DFT results

monoclinic ZrO2 (P21/c), interstitial C, charge +2, atom: C with 2 O at 1.31 to 1.33 Å and 2 Zr at 2.37 to 2.64 Å, part of the defect | r2SCAN | net Bader charge on C in the ground state: 1.17 e
β-Si3N4(0001) surface with 6.0 NH2 and 6.0 NH groups per nm², C atom (in C6H18N3Sn; bonded to 3 H and N; one of 6 alike) of the adsorbed product of the step N-H* + Sn(NMe2)4 → N-Sn(NMe2)3* + HNMe2, coverage 0.67 per nm² | r2SCAN on r2SCAN+rVV10 geometries (remark: the product may have lower forms) | C Bader charge (ground state): 0.38 e | atoms-in-molecules (AIM) charge on C with the core vacancy present and its charge counted: -0.76 e | screening electrons gained by the adsorbate with the core hole (Bader count, which overstates charge transfer): 0.12 | spread of initial-state C 1s binding-energy shifts over like sites (maximum minus minimum): 0.33 eV
adsorbate-free Co (0001) facet, C atom (in C7H10Pt; bonded to 3 H and C) of reacted Pt(MeCp)Me3 (split into C7H10Pt (on Co) and 2 × CH3 (on Co)), coverage 1.19 per nm² | r2SCAN on r2SCAN+rVV10 geometries (remark: other products may be lower; the hole is probably overscreened in this small cell; a charge-transfer final state, so the main line may lie higher) | atoms-in-molecules (AIM) charge on C with the core vacancy present and its charge counted: -1.10 e | screening electrons gained by the adsorbate with the core hole (Bader count, which overstates charge transfer): 0.87
gaseous tetraethoxotitanium (Ti(OEt)4), C atom (bonded to 3 H and C; one of 4 alike), isolated molecule | r2SCAN on r2SCAN+rVV10 geometries | C Bader charge (ground state): 0.01 e | atoms-in-molecules (AIM) charge on C with the core vacancy present and its charge counted: -1.09 e | spread of initial-state C 1s binding-energy shifts over like sites (maximum minus minimum): 0.20 eV
O-covered Ir(111) (0.25 ML, fcc sites, 2×2), C atom (in CO; bonded to O, and to O of the surface) of reacted dicobalt hexacarbonyl tert-butylacetylene (split into C10H10Co2O4 (on Ir), CO (on Ir and O) and CO2 (with O from the slab, with no bond to the surface)), coverage 0.98 per nm² | r2SCAN on r2SCAN+rVV10 geometries (remark: other products may be lower) | C Bader charge (ground state): 2.23 e | atoms-in-molecules (AIM) charge on C with the core vacancy present and its charge counted: 0.97 e | screening electrons gained by the adsorbate with the core hole (Bader count, which overstates charge transfer): 1.65
hydroxylated wurtzite ZnO(0001), with 5.6 bridging OH per nm², C atom (bonded to 3 H and C) of intact adsorbed acetic acid, coverage 0.92 per nm² | r2SCAN on r2SCAN+rVV10 geometries (remark: the slab has an unscreened polarization field; at best metastable, as a reacted form is lower; a bond of the surface opens) | C Bader charge (ground state): -0.02 e | atoms-in-molecules (AIM) charge on C with the core vacancy present and its charge counted: -1.06 e | screening electrons gained by the adsorbate with the core hole (Bader count, which overstates charge transfer): 0.23
bare (10-10) face of AlN, C atom (in C5H7O2; bonded to 2 C and O) of reacted acetylacetone (enol) (split into C5H7O2 (on Al and N) and H (on N)), coverage 1.08 per nm² | r2SCAN on r2SCAN+rVV10 geometries (remark: other products may be lower) | C Bader charge (ground state): 0.34 e | atoms-in-molecules (AIM) charge on C with the core vacancy present and its charge counted: -0.65 e | screening electrons gained by the adsorbate with the core hole (Bader count, which overstates charge transfer): 0.22
bare TiN(100), C atom (bonded to H and 2 C; one of 3 alike) of intact adsorbed Pt(MeCp)Me3, coverage 0.86 per nm² | r2SCAN on r2SCAN+rVV10 geometries (remark: partly dissociated, with a bond stretched by over 18%) | C Bader charge (ground state): -0.22 e | atoms-in-molecules (AIM) charge on C with the core vacancy present and its charge counted: -1.31 e | screening electrons gained by the adsorbate with the core hole (Bader count, which overstates charge transfer): 0.59 | spread of initial-state C 1s binding-energy shifts over like sites (maximum minus minimum): 0.09 eV